Simulation summary

Formula; Space group; System; Method; Remark; Result
intermetallic BaSrZn2; P4/mmm; neutral Ba vacancy (VBa), 32-atom supercell, referenced to the pure elements; PBEsol; -; E_form 1.98 eV
ZrTaAg; P4/nmm; (100) surface, 8.5 Å film; r2SCAN; -; workfunction 3.65 eV
Ti3TaAl2N2 (titanium tantalum aluminum nitride); P3m1; -; HSE06; -; DOS near EF (about ±0.4 eV) 0.322 states/eV per atom
SrMgAu2Ge2 (strontium magnesium gold germanide); P-3m1; (11-20) surface plane, 6.6 Å thick layer; TM; doubtful: it includes the strain energy of another functional's geometry; surface energy per unit area 1.04 J m⁻²
FeSi-type RuSi; P213; Ir substituting for Ru, 1 in 16; r2SCANh; doubtful; computed energy separation between the highest filled and lowest empty states 0.000 eV
Hf2CoCu3Al2; P3m1; neutral Al-on-Cu antisite (next to 3 Al, 1 Co, 3 Cu and 4 Hf), 32-atom cell; PBEsol; -; DOS near EF (about ±0.4 eV) 0.451 states/eV per atom
intermetallic Fe5Ag3PtNi; Pmm2; -; PBEsol; -; average distance from Ag to its 12 nearest neighbors 2.693 angstrom
Cd2Zn4S3Se3; Pmm2; Bi replacing Se (BiSe) (site 2 of 3), 1 out of 6; PBEsol+D3; doubtful: it includes the strain energy of another functional's geometry; substitution energy E_sub 2.92 eV
intermetallic BaMg2AgGa; I4mm; neutral Ba vacancy (VBa), 25-atom supercell, referenced to the pure elements; r2SCAN+D3(BJ)-ATM; -; E_form 2.97 eV
HfPtSi2 (hafnium platinum silicide); Pmn21; (010) surface plane, 11.4 Å thick layer; r2SCAN+rVV10; doubtful: it includes the strain energy of another functional's geometry; surface energy per unit area 2.07 J m⁻²
AgIn3As2S2; P-4m2; neutral S vacancy, 32-atom cell, from the pure elements; HSE06; doubtful: it includes the strain energy of another functional's geometry; E_form 2.53 eV
Y2CuO4 (yttrium copper oxide); Cmce; (110) surface plane, 7.4 Å thick layer; HSE06; -; computed band gap Eg 0.00 eV
Sc4GeO8; C2/m; -; LDA; -; conduction-band effective mass 0.86 m0
VTaO4 (vanadium tantalum oxide); I-4m2; neutral Ta vacancy (Vac_Ta), 30-site supercell; PBEsol; -; "DOS near EF (about ±0.4 eV) 0.333 states/eV per atom; spin polarization near EF 85.90 %; net μ_spin per cell 5 μB; maximum local spin moment 1.355 μB"
Sc8As3PSb4; I4/mmm; -; HSE06; -; "DOS near EF (about ±0.4 eV) 0.104 states/eV per atom; excess enthalpy over a mechanical mixture of P4/mmm Sc2AsSb and P4/mmm Sc2PSb -0.386 meV atom⁻¹"
Sc6MoAs2; P-62m; -; WC; doubtful: it includes the strain energy of another functional's geometry; E_form -0.71 eV atom⁻¹
BaCuN; P-1; -; r2SCAN; -; "lattice constant a 5.572 angstrom; unit cell dimension b 7.714 angstrom; c lattice constant 9.504 angstrom"
Mn2AuN (manganese gold nitride); R-3m; neutral N vacancy (VN), 28-site supercell; PBEsol; -; "DOS near EF (about ±0.4 eV) 0.648 states/eV per atom; spin polarization near EF -34.80 %; net μ_spin per cell 34.98 μB; maximum local spin moment 2.443 μB"
MgZn3SeTe3; Cm; -; PET-OMAD-S (machine-learned potential); -; incompressibility 47 GPa
Re2SSeTe2; P-1; two-dimensional structure, 2L; r2SCAN; -; direction-averaged hole mass mh (harmonic mean) 1.973 m0
intermetallic TaNbVW (110) surface; F-43m; 9.0 Å thick layer; r2SCAN+SOC; -; DOS near EF (about ±0.2 eV) 1.146 states/eV per atom
SnPtSSe3; Cm; two-dimensional structure, 2L; TASK; -; computed band gap Eg 1.19 eV
LaBiO3; P21/c; (010) surface, 9.5 Å film; HISS+SOC; -; computed band gap Eg 3.87 eV
Rb2ZrCl2I4 (001) surface; C2/m; 19.2 Å thick layer; HSE06; -; surface energy per unit area 0.03 J m⁻²
BePb3S4 (beryllium lead sulfide); P-43m; -; MACE-MPA-0 (machine-learned potential); -; E_form -0.44 eV atom⁻¹
intermetallic Ta8Sn; I4/mmm; -; r2SCAN+SOC; -; DOS near EF (about ±0.2 eV) 1.016 states/eV per atom
CuNiV2O7 (copper nickel vanadium oxide); Cc; -; MACE-MPA-0 (machine-learned potential); -; incompressibility 60 GPa
intermetallic Mg3Pd4Al2; P-3m1; Ag replacing Pd (AgPd) (8-fold site), 1 out of 16; PBEsol; -; substitution energy E_sub 1.29 eV
intermetallic Co2NiAl5 (100) surface; I4mm; 4.0 Å thick layer; r2SCAN+rVV10; -; surface energy per unit area 1.80 J m⁻²
AuBiAs (gold bismuth arsenide); P213; (001) surface plane, 9.8 Å thick layer; BLYP; -; DOS near EF (about ±0.2 eV) 0.333 states/eV per atom
Cs3H2F (110) surface; I4/mmm; 12.2 Å thick layer; TM; -; computed minimum vertical band gap 2.746 eV
Mn5Co; Cmmm; (100) surface, 3.5 Å film; HSE06; -; workfunction 3.41 eV